Computed values

With r²SCAN with semicore states, we obtain for an O atom (bonded to 3 In and 1 Ga at 1.87 to 2.41 Å) in a-InGaZnO (In:Ga:Zn = 2:2:1) (undefected host, quenched structure no. 8) (remark: such values missed their lab check; a learned potential made the glass) a quadrupole coupling C_Q of ¹⁷O of 2.41 MHz.
With r²SCAN-D4/SMD//B3LYP-D4 with 12 explicit outer waters, we obtain for the reaction [Bi(H<sub>2</sub>O)<sub>8</sub>]³⁺ + NH<sub>3</sub> ⇌ [Bi(NH<sub>3</sub>)(H<sub>2</sub>O)<sub>7</sub>]³⁺ + H<sub>2</sub>O in aqueous solution (remark: the same calculation in ωB97M-V/SMD missed its lab check; the method's mean absolute error on like measurements is 1.9 log units) a log10 of the binding constant at 25 °C of 5.4.
Calculations on the reaction H* + H* → H2(g) (recombinative desorption) at two top atoms that surface each other across a trough (Ge-H and Ge-H) on H-covered Si(110) (1.25 nm² cell) with rev-vdW-DF2//r²SCAN+rVV10 (remark: r2SCAN+rVV10 missed its lab check on barriers) yield an activation barrier of 1.69 eV and a reverse barrier (from the adsorbed products) of 0.12 eV.
With r²SCAN+rVV10, we obtain for Cu(100)-supported Rh5 cluster (most stable cluster geometry obtained, surface reaction not included) (remark: this method missed its lab check; a larger cell may hold a lower, longer shape; the program warned about an electronic state) an energy to detach one atom as an isolated adatom of 0.70 eV.
With PBEsol on HSE06 geometries, we obtain for the model's 8 In atoms bonded to five O in the amorphous InGaZnO4 in a stack of amorphous HfO2 on amorphous InGaZnO4 (remark: atoms' shifts narrowly missed their lab check; one small model of the interface) a mean initial-state In 3d binding-energy shift (relative to the mean line inside the amorphous InGaZnO4) of 0.10 eV, a lowest initial-state In 3d binding-energy shift (relative to the mean line inside the amorphous InGaZnO4) of -0.26 eV and a highest initial-state In 3d binding-energy shift (relative to the mean line inside the amorphous InGaZnO4) of 0.30 eV.
Calculations on the gas-phase dissociative ionization e⁻ + InF3(NHMe2) → InF2(NHMe2)⁺ + F + 2 e⁻ with PBE0-D3(BJ)//ωB97X-D3(BJ) (remark: not checked against measurements) yield a thermochemical threshold energy at 0 K of 11.89 eV.
Calculations on H_O (one H on an O site) in amorphous In-Ga-Zn oxide with In:Ga:Zn = 1:1:2 (avg. over sites) with HSE06 (remark: a learned potential made the glass; not checked against measurements) yield a reaction energy per H of filling the vacancy from H2 gas (negative if favourable) (charge 0 when empty and +1 when filled, Fermi level at the conduction band minimum) of -0.20 eV and a reaction energy per H of filling the vacancy from H2 gas (negative if favourable) (charge +2 when empty and +1 when filled, Fermi level at the conduction band minimum) of -0.56 eV.
With ωB97M-V/SMD//B3LYP-D4 with 12 explicit outer waters plus a DLPNO-CCSD(T) correction found without them, we obtain for the ligand exchange reaction [Hf(OH)<sub>2</sub>(H<sub>2</sub>O)<sub>6</sub>]²⁺ + NH<sub>3</sub> → [Hf(NH<sub>3</sub>)(OH)<sub>2</sub>(H<sub>2</sub>O)<sub>5</sub>]²⁺ + H<sub>2</sub>O in water (remark: not checked against measurements, and ωB97M-V/SMD's mean absolute error on binding constants is 1.8 log units) a log10 of the equilibrium constant at 25 °C of 4.7.
Calculations on an In atom (neighbours O at 2.11, 2.16, 2.17, 2.17, 2.22 and 2.35 Å; nearest metal Zn at 2.95 Å; 3.39 Å from the defect) at an O vacancy holding one H (charge 0; as H on metal; the missing O was bonded to 3 In and 1 Ga; nearest metals Ga at 1.6 Å, In at 2.3 Å, In at 2.5 Å, In at 3.6 Å and Ga at 3.8 Å) in a-InGaZnO (In:Ga:Zn = 3:1:1) with LAK on r²SCAN geometries (remark: not checked against measurements; a learned potential made the glass; it may ionize in a larger cell; the isotropic part lacks core polarization; this form is never the stable one in HSE06) yield an isotropic ¹¹⁵In hyperfine coupling of 86.0 MHz, a principal ¹¹⁵In hyperfine value (smallest in size) of 81.0 MHz, a principal ¹¹⁵In hyperfine value (middle in size) of 82.0 MHz and a principal ¹¹⁵In hyperfine value (largest in size) of 96.0 MHz.
With r2SCAN, we obtain for an O atom (bonded to 3 In and 1 Zn; to 2 In and 1 Zn without the defect; 3.36 Å from the defect) at interstitial H (charge -1; as H on metal; nearest metals Ga at 1.5 Å, In at 2.3 Å, Zn at 2.5 Å, Zn at 2.5 Å and Zn at 3.1 Å) in a-InGaZnO (In:Ga:Zn = 1:1:4) (remark: not checked against measurements; a learned potential made the glass; usually not the lowest form at this charge; includes a lasting rearrangement of the glass; without the cell's charged background, about 0.2 eV higher per unit of positive charge; with the core hole its sign may differ) an initial-state O 1s binding-energy shift (relative to its element's mean in the defect-free film) of -0.29 eV and an initial-state O 1s binding-energy shift (relative to the same atom without the defect) of 0.19 eV.
With transition-state theory on r²SCAN+rVV10, we obtain for H2 adsorbed on OH-terminated a-Al<sub>2</sub>O<sub>3</sub> (7.2 groups/nm²) following O–H* + Ru(C5H4C2H5)2(g) → O–Ru(C5H4C2H5)* + C5H5C2H5(g) (cell footprint 1.11 nm², gas pressure set to 10 Pa) (remark: not checked against measurements; one patch of a glass that a learned potential made; the adsorbed molecule has a nearly broken bond; the slab has a lower form) a log10 of the equilibrium fractional coverage by the intact molecule, ignoring reactions (250 °C) of -9.3.
Calculations on single Ni atom on defective monolayer h-BN (divacancy, free-standing) (at the energy maximum along the penetration reaction coordinate) with r²SCAN+rVV10 yield a deformation energy of the sheet of 0.81 eV.
Calculations on dissociation of adsorbed cyclo[CH<sub>2</sub>CH<sub>2</sub>CH<sub>2</sub>CH<sub>2</sub>CH<sub>2</sub>CH<sub>2</sub>] into cyclo[CH<sub>2</sub>CH<sub>2</sub>CH<sub>2</sub>CH<sub>2</sub>CH<sub>2</sub>CH]* and H* on Ru(0001) with harmonic transition-state theory on RPBE//rev-vdW-DF2 (remark: the reactant is unbound in this method, so this means little) yield a log10 of the forward rate constant in s⁻¹ (200 °C) of 3.5, a log10 of the forward rate constant in s⁻¹ (300 °C) of 5.1 and a log10 of the forward rate constant in s⁻¹ (400 °C) of 6.2.
Calculations on the gas-phase reaction Ge(dmamp)2 + NH3 → Ge(NH2)(dmamp) + Hdmamp (dmamp: 1-dimethylamino-2-methyl-2-propoxo) with ωB97M-V//PBE0-D3(BJ) (remark: not checked against measurements) yield a reaction enthalpy at 298 K of 67.8 kJ/mol, a Gibbs energy of reaction at 298 K and 1 bar of 50 kJ/mol, a Gibbs energy of reaction at 500 K and 1 bar of 37 kJ/mol and a Gibbs energy of reaction at 700 K and 1 bar of 23 kJ/mol.
With PBE0-D3(BJ)//ωB97X-D3(BJ), we obtain for the gas-phase dissociative ionization e⁻ + InMe(O2CH) → InMe + O2CH⁺ (rearranged) + 2 e⁻ (remark: not checked against measurements) a thermochemical threshold energy at 0 K of 10.55 eV.
With r²SCAN ΔSCF on r²SCAN+rVV10 geometries, we obtain for a Si atom (in H8NSi3; bonded to 2 H and N, and to Ge of the surface) of reacted trisilylamine (split into H8NSi3 (on Ge) and H (on Ge)) on clean (100) surface of germanium with p(2×2) ordering of buckled dimers (coverage = 0.78/nm2) (remark: not checked against measurements; other products may be lower) a core-level Si 2p3/2 binding-energy shift (relative to Si bonded to 3 H and N in gaseous SiH3(NSi2H6)) of -1.53 eV, an initial-state part of the Si 2p3/2 shift (relative to Si bonded to 3 H and N in gaseous SiH3(NSi2H6)) of 0.83 eV and a final-state (screening) part of the Si 2p3/2 shift (relative to Si bonded to 3 H and N in gaseous SiH3(NSi2H6)) of -2.36 eV.
With PBE0-D3(BJ)/SMD//B3LYP-D4, we obtain for aqueous silicon–hydrogen bond oxidation in the SiH<sub>2</sub>(GeH<sub>3</sub>)–H cluster model of SiGe with H<sub>2</sub>O<sub>2</sub> as the oxidant (with 3 extra water molecules treated explicitly, 1 mol L⁻¹ etchant, oxidation via a multistep mechanism) (remark: this method missed its lab check) a Gibbs energy barrier at 25 °C (largest rise from the reactants or any minimum reached first) of 124.9 kJ/mol and a log10 of the Eyring rate per bond in s⁻¹ (25 °C, 1 mol/L of etchant) of -9.1.
With ωB97M-V//ωB97X-D3(BJ), we obtain for the gas-phase dissociation Ca(allyl)⁻ → Ca + allyl⁻ (remark: not checked against measurements) a dissociation energy at 0 K of 1.77 eV.
Calculations on a carbon-site vacancy next to substitutional arsenic on the silicon site in 4H-SiC (hh configuration (C at an h site, Si at an h site), magnetic moment 0 μB in charge state +1 and 1 μB in charge state 0) with r²SCAN + one-dimensional multiphonon theory with HSE06 coupling (remark: the carrier changes its orbital on the way; from an extrapolated curve; other routes probably dominate; such values missed their lab check badly, and real capture can be far faster) yield a direct multiphonon capture cross-section at 300 K (electron capture at charge +1) of 2.7e-15 cm².
Calculations on a near-interface C dangling bond backed by three Si, SiO<sub>2</sub> on the polar faces of 4H-SiC, model 3 (0.7 Å into the 4H-SiC from interface 2, the C face, (000-1), of 4H-SiC against SiO2, total charge 0, reaction: C• + H2 → C-H + H) with HISS + transition-state theory with a kT/h prefactor (remark: one path at one site in one model; the same calculation in HSE06 missed its lab check) yield a log10 of the zero-point-corrected forward rate per second (at 125 °C) of 9.5, a log10 of the zero-point-corrected forward rate per second (at 400 °C) of 11.1, a log10 of the zero-point-corrected reverse rate per second (at 125 °C) of 9.6 and a log10 of the zero-point-corrected reverse rate per second (at 400 °C) of 11.2.
Calculations on the gas-phase reaction In(OiPr) → In(OH) + propene with ωB97M(2)//PBE0-D3(BJ) (remark: not checked against measurements) yield a reaction enthalpy at 298 K of 59.5 kJ/mol.
Calculations on the gas-phase reaction MgBr2 → MgBr + Br with r²SCAN-D4//PBE0-D3(BJ) (remark: not checked against measurements) yield a bond dissociation enthalpy at 298 K of 395.3 kJ/mol.
With r²SCAN+rVV10, we obtain for the reaction N-H* + SiMe3(NC4H8) → N-SiMe3* + pyrrolidine (first ligand exchange) on β-Si<sub>3</sub>N<sub>4</sub>(0001) terminated with 6.0 NH<sub>2</sub> and 6.0 NH groups per nm² (1.50 nm² slab cell) (remark: this method missed its lab check on barriers) an activation barrier (from the adsorbed state) of 1.65 eV, a transition-state energy (relative to the separated reactants) of 1.00 eV, a reverse barrier (from the adsorbed products) of 1.70 eV and an overall barrier (largest rise from any state to a later one, desorption included) of 1.65 eV.
With r²SCAN+rVV10, we obtain for Si-doped wurtzite Al<sub>0.75</sub>Sc<sub>0.25</sub>N with Si on 18.8% of cation sites and charge-compensating vacancies on 6.25% of cation sites (zero stress, single Al<sub>24</sub>Sc<sub>12</sub>Si<sub>9</sub>N<sub>48</sub> SQS, monodomain state) (remark: not checked against measurements) an elastic constant C11 of 311 GPa, an elastic constant C12 of 146 GPa, an elastic constant C13 of 113 GPa, an elastic constant C33 of 209 GPa and an elastic constant C44 of 105 GPa.